Computed values

With DFT-r2SCAN, we obtain for VMoNiIr (Pmmm) an interband ε2 (3 eV) of 27 and an interband ε2 (5 eV) of 9.9.
With r2SCAN+U, we obtain for BaFeMo<sub>2</sub>O<sub>8</sub> (C2/m, No. 12) a mean spins with what they induce (Fe) of 4 μB.
With r2SCAN+SOC, we obtain for YAgTeSe (Cmm2, No. 35) a valence spin splitting of 0.00 meV, a valence spin splitting coefficient α of 0.13 eV Å and a conduction spin splitting of 0.00 meV.
Calculations on K2TlDyI6 (R3) with r2SCAN+rVV10 yield an electron density of states mass of 2.2 m_e, an effective density of conduction states at 300 K of 8.1e+19 per cm³, a distance to the next conduction band of 0.15 eV, a hole mass of 2.1 m_e, a hole density of states mass of 3.0 m_e and an effective density of valence states at 300 K of 1.3e+20 per cm³.
With GW (G₀W₀@r2SCAN), we obtain for Ag<sub>2</sub>CdSiSeS<sub>3</sub> (Cm, No. 8) a calculated least direct gap of 2.12 eV, a quasiparticle weight at valence top of 0.77, a quasiparticle weight at conduction bottom of 0.80, a calculated band gap with spin-orbit coupling of 1.99 eV and a calculated least direct gap with spin-orbit coupling of 2.12 eV.
With DFT-r2SCAN, we obtain for Na<sub>2</sub>TiSiS<sub>5</sub> (Cmc2<sub>1</sub>, No. 36) a mean electron mass of 2.10 m_e.
Calculations on Cs<sub>2</sub>PaUO<sub>6</sub> (Fm-3m, No. 225) with DFT-r2SCAN yield a magnetisation of 0.068 T.
Calculations on V<sub>3</sub>O<sub>5</sub>F (P2<sub>1</sub>, No. 4) with r2SCAN+U yield a mean Bader charge (V) of 2.16 e, a mean Bader charge (O) of -1.14 e and a mean Bader charge (F) of -0.78 e.
With r2SCAN shifted to the HSE06 gap, we obtain for Al<sub>2</sub>GeSe (I-42d, No. 122) a refractive index at long wavelengths of 2.99, an electronic permittivity of 8.96, a refractive index at 589 nm of 3.45, a birefringence at long wavelengths of 0.045, a birefringence at 589 nm of 0.106 and an onset of direct absorption at 1 per μm of 2.38 eV.
Calculations on FrPuO<sub>4</sub> (P4/mmm, No. 123) with DFT-r2SCAN yield a sizes of spin moments (with spin-orbit coupling, Pu) of 1.00 μB.
Calculations on ZrNb<sub>3</sub>Zn<sub>8</sub> (P3m1, No. 156) with DFT-r2SCAN yield a nearest neighbours (Zn–Zn) of 2.45 Å, a nearest neighbours (Nb–Zn) of 2.90 Å, a nearest neighbours (Nb–Nb) of 2.92 Å and a nearest neighbours (Zr–Zn) of 2.96 Å.
Calculations on La3Ga5ZrO14 (P321) with DFT-r2SCAN yield a bulk modulus of 134 GPa.
With DFT-r2SCAN, we obtain for Na<sub>4</sub>B<sub>2</sub>O<sub>5</sub> (C2/c, No. 15) an elastic constant (C11) of 147 GPa, an elastic constant (C12) of 45.1 GPa, an elastic constant (C13) of 46.7 GPa, an elastic constant (C22) of 117 GPa, an elastic constant (C23) of 34.9 GPa and an elastic constant (C33) of 57.4 GPa.
With DFT-r2SCAN, we obtain for La<sub>4</sub>InGe (P2<sub>1</sub>/m, No. 11) a nearest neighbours (La–Ge) of 3.00 Å and a nearest neighbours (La–In) of 3.34 Å.
With DFT-r2SCAN, we obtain for La<sub>8</sub>O<sub>8</sub>Te<sub>3</sub>Se (P4/mmm, No. 123) a distance to the next valence band of 0.00 eV.
With DFT-r2SCAN, we obtain for CaLa3Zn4 (P4/mmm) a net moment of 0.03 μB/atom.